{"formula": "amorphous SiO2 slab bearing 4.1 OH per square nanometer of surface", "case": "band of the twist of CH2 bonded to C and N (mixed with the wag of CH2 bonded to C and N; the higher in wavenumber of 2 such; one mode per cell) at the reacting site before the step O-H* + (O)2Hf(NEtMe)2* → (O)3Hf(NEtMe)* + HNEtMe (earlier: Hf(NEtMe)4 binds at O-H and loses NEtMe as HNEtMe, then the grafted group loses NEtMe as HNEtMe to another O-H), supercell cross-section 1.5 nm²", "xc": "r2SCAN+rVV10", "remark": "one small patch, and a learned potential made the glass", "band composition (share of the assigned motion) [%]": 46}